DFT results

crystal  space group  case  lab value  method  remark  result
Na<sub>2</sub>PtH<sub>6</sub> (110)  Fm-3m  5.1 Å thick  -  SevenNet-l3i5 (machine-learned potential)  -  surface energy per unit area 0.2 J/m2
ilmenite cadmium metastannate (11-20)  R-3  11.0 Å thick  -  PET-OMat-S+D3(BJ) (machine-learned potential)  -  surface energy per unit area 1.4 J/m2
ordered Ta<sub>0.5</sub>Nb<sub>0.5</sub>C (11-20)  R-3m  9.4 Å thick  -  GGA-PBE  -  DOS near E<sub>F</sub> (about ±0.2 eV) 0.370 states/eV per atom
YInO<sub>3</sub> (yttrium indium oxide)  C2/m  -  -  GGA-PBE  -  ΔH<sub>f</sub> -2.5 eV atom⁻¹
Mg<sub>2</sub>Zn<sub>5</sub>O<sub>7</sub>  R3m  neutral Li<sub>i</sub>, 42-atom supercell  -  rev-vdW-DF2+U  -  calculated largest E<sub>g</sub> near the Fermi energy 1.260 eV; calculated E<sub>gap</sub> (HOMO-LUMO) 0.000 eV
TaRe2  I4/mmm  Mo substituting for Re, 1 in 18  -  MACE-MPA-0 (machine-learned potential)  -  substitution energy E<sub>sub</sub> -0.4 eV
Mg3CdZn2O6  P1  -  -  HSE06@PBE  -  calculated energy gap 3.2 eV
K2GeF6  P-3  neutral F vacancy, 27-atom cell, from the pure elements  -  GGA-PBEsol  -  formation energy E<sub>f</sub> 4.9 eV
Ru<sub>3</sub>Ni  Cmc2<sub>1</sub>  -  -  GGA-PBE  -  lowest Γ-point phonon frequency excluding acoustic modes (imaginary reported as negative) 130.3 cm⁻¹
CrIBr<sub>2</sub>  -  atomically thin sheet  -  WC  -  E<sub>vac</sub> − E<sub>VBM</sub> 5.9 eV
WSi<sub>2</sub> (tungsten disilicide)  Fmmm  -  WSi2 (tetragonal, I4/mmm): density 9.87 g/cm³ (theoretical density)  GGA-PBE  -  unit-cell parameter a 4.566 Å; length of lattice vector b 4.568 Å; cell parameter along the c axis 7.868 Å; density 9.713 g/cm3; average nearest-neighbor distance ⟨d<sub>NN</sub>⟩ 2.612 Å; average bond length from W to its 10 closest atoms 2.629 Å
ordered SnS<sub>0.5</sub>Se<sub>1.5</sub>  P-3m1  -  -  PBE+D3  -  calculated largest E<sub>g</sub> near the Fermi energy 0.490 eV; calculated E<sub>gap</sub> (HOMO-LUMO) 0.490 eV
PdNiGeSi (100)  Pmn2<sub>1</sub>  8.4 Å thick  -  r²SCAN  -  work function Φ 4.7 eV
SnHfO3  R-3  sheet, 2 layers  -  HSE06@PBE  -  calculated energy gap 3.3 eV
PtPdSi<sub>2</sub> (010)  Pmn2<sub>1</sub>  16.6 Å thick  -  PET-OMAD-S (machine-learned potential)  -  surface energy per unit area 1.6 J/m2
rock-salt TaC  Fm-3m  (110) surface, 7.9 Å film  TaC (phase not stated): mean surface energy 1.29 J/m² (1373 K)  GGA-PBEsol  doubtful: it includes the strain energy of another functional's geometry  surface energy per unit area 3.7 J/m2